With GGA-PBEsol, we obtain for B2 RuTi in #221 (shear strain of +2.25% between the [110] and [001] directions) a D(E) averaged from about 0.2 eV below to about 0.2 eV above E_F of 0.253 states/eV per atom, an average Fermi velocity of 7.297 10⁵ m/s, a strain energy of 2.002 meV per atom and a shearing stress of 2.067 GPa. With TPSS, we obtain for CoMo₄Rh in #216 (lattice parameters set to Cr₄CoRh values) a D(E) averaged from about 0.2 eV below to about 0.2 eV above E_F of 0.654 states/eV per atom. With SCAN+rVV10, we obtain for Ag₂BeSe₄Sn in #121 (+2% biaxial strain parallel to (001)) a D(E) averaged from about 0.2 eV below to about 0.2 eV above E_F of 0.059 states/eV per atom. Calculations on Cl₅Cs₂NaNbO in #107 with GGA-PBEsol (remark: doubtful: the average over energy may be far from the value at the Fermi level itself, and can even change the other way) yield a D(E) averaged from about 0.2 eV below to about 0.2 eV above E_F of 0.469 states/eV per atom. Calculations on Ta2Nb2VC5 in R3m (+1.5% biaxial strain in the (0001) plane) with vdW-DF-C09 yield a D(E) averaged from about 0.2 eV below to about 0.2 eV above E_F of 0.379 states/eV per atom. With BEEF-vdW, we obtain for Cu₆Sn in #166 a D(E) averaged from about 0.2 eV below to about 0.2 eV above E_F of 0.300 states/eV per atom. Calculations on Ru₃Si₄ in #12 with r2SCAN meta-GGA yield a D(E) averaged from about 0.2 eV below to about 0.2 eV above E_F of 0.411 states/eV per atom. Calculations on Co₃Cu₂NiPd₂ in #115 with v2-sregTM yield a D(E) averaged from about 0.2 eV below to about 0.2 eV above E_F of 0.836 states/eV per atom, a spin polarization ratio near the Fermi energy of -65.55 % and a max. atomic spin moment m_s of 1.989 μB. Calculations on B2 RuV (under uniaxial strain of +2.4% in the [111] direction, other dimensions fixed) with r2SCAN meta-GGA yield a D(E) averaged from about 0.2 eV below to about 0.2 eV above E_F of 1.629 states/eV per atom, an average Fermi velocity of 3.051 10⁵ m/s, a strain energy of 9.286 meV per atom and a uniaxial stress σ (positive in tension) of 8.924 GPa. Calculations on AuAl8 in I4/mmm with GGA-PBEsol yield a D(E) averaged from about 0.2 eV below to about 0.2 eV above E_F of 0.336 states/eV per atom. Calculations on As₃MoNb in #12 (-1.6% biaxial strain parallel to (100)) with r2SCAN meta-GGA yield a D(E) averaged from about 0.2 eV below to about 0.2 eV above E_F of 0.453 states/eV per atom, a strain energy of 6.580 meV per atom and an average in-plane stress (tensile positive) of -3.731 GPa. Calculations on RhAgCuAl5 in P3m1 with M06-SX yield a D(E) averaged from about 0.2 eV below to about 0.2 eV above E_F of 0.220 states/eV per atom. Calculations on MgPd₂Zr in #65 (+4.5% (100) biaxial strain, out-of-plane dimension fixed) with DFT-LDA yield a D(E) averaged from about 0.2 eV below to about 0.2 eV above E_F of 0.691 states/eV per atom. Calculations on TiZnCd2 in P4/mmm with HSE06 hybrid DFT (remark: doubtful: a missing or small moment may come from starting with too little spin, or none) yield a D(E) averaged from about 0.2 eV below to about 0.2 eV above E_F of 0.718 states/eV per atom and an average Fermi velocity of 4.110 10⁵ m/s. Calculations on Mo₈Ta in #139 (at 3 GPa) with r2SCAN meta-GGA (remark: doubtful: the k-mesh, or the interpolation on it, may be too coarse) yield a D(E) averaged from about 0.2 eV below to about 0.2 eV above E_F of 0.515 states/eV per atom. Calculations on C₃MoTaTi in #156 (uniaxial strain ∥ [0001]: -2%) with M11-L yield a D(E) averaged from about 0.2 eV below to about 0.2 eV above E_F of 0.421 states/eV per atom. With GGA-PBEsol, we obtain for Ag₃In in #139 (under uniaxial strain of +1.6% in the [001] direction, other dimensions fixed) a D(E) averaged from about 0.2 eV below to about 0.2 eV above E_F of 0.300 states/eV per atom, an average Fermi velocity of 12.20 10⁵ m/s, a strain energy of 1.746 meV per atom and a uniaxial stress σ (positive in tension) of 1.771 GPa. Calculations on CMn₂Sc₂Si₂ in #12 (without spin polarization) with rMS-RPBEl yield a D(E) averaged from about 0.2 eV below to about 0.2 eV above E_F of 0.767 states/eV per atom. Calculations on Hf3V2C4N in R3m with AM05 yield a D(E) averaged from about 0.2 eV below to about 0.2 eV above E_F of 0.311 states/eV per atom. Calculations on PbBiTe3 in P-31m (on the lattice of GeBiTe3) with rev-vdW-DF2 yield a D(E) averaged from about 0.2 eV below to about 0.2 eV above E_F of 0.255 states/eV per atom. With MGGAC, we obtain for W2CoNiSi2 in R-3m a D(E) averaged from about 0.2 eV below to about 0.2 eV above E_F of 0.716 states/eV per atom. With GGA-PBEsol, we obtain for Co₃Fe₂Ni₂ in #160 (lattice parameters set to Ru₂Co₃Ni₂ values) a D(E) averaged from about 0.2 eV below to about 0.2 eV above E_F of 1.212 states/eV per atom, a spin polarization ratio near the Fermi energy of -71.53 % and a max. atomic spin moment m_s of 2.572 μB. With GGA-PBEsol, we obtain for InSbSe₄ in #12 a D(E) averaged from about 0.2 eV below to about 0.2 eV above E_F of 0.462 states/eV per atom. Calculations on AsFeMn₂ in #216 (+1% biaxial strain parallel to (110)) with GGA-PBEsol yield a D(E) averaged from about 0.2 eV below to about 0.2 eV above E_F of 0.779 states/eV per atom, an average Fermi velocity of 1.658 10⁵ m/s, a spin polarization ratio near the Fermi energy of 96.77 %, a max. atomic spin moment m_s of 2.645 μB, a spin-orbit-induced magnetic anisotropy energy (positive for an easy axis) of 0.003 meV per atom and an E_MCA/V (easy axis positive) of 0.048 MJ/m³.